{"compound": "tetragonal SrCdF4", "space_group": "P4/nmm", "method": "PBE0", "calculated smallest direct gap [eV]": 6.854}
{"compound": "inverse spinel cadmium stannate", "space_group": "Imma", "method": "rVV10", "calculated smallest direct gap [eV]": 0.200}
{"compound": "rhombohedral RbO3Cl", "space_group": "R3m", "method": "PBE0", "calculated smallest direct gap [eV]": 7.775}
{"compound": "MgCl2", "system": "sheet", "method": "DFT-HSE06", "calculated smallest direct gap [eV]": 7.513}
{"compound": "trigonal ordered Ga0.5In0.5AlO3", "space_group": "P-3m1", "method": "DFT-r2SCAN", "calculated smallest direct gap [eV]": 3.473}
{"compound": "MgZnSi2N4", "space_group": "Pc", "method": "DFT (LDA)", "calculated smallest direct gap [eV]": 4.251}
{"compound": "rhombohedral CuSbOS", "space_group": "R3m", "system": "at 4 GPa", "method": "DFT-PBEsol", "calculated smallest direct gap [eV]": 1.508}
{"compound": "cubic ordered CsIn0.5Al0.5Cl3", "space_group": "Fm-3m", "system": "on the lattice of Cs2InAlBr6", "method": "DFT-PBEsol", "calculated smallest direct gap [eV]": 3.538}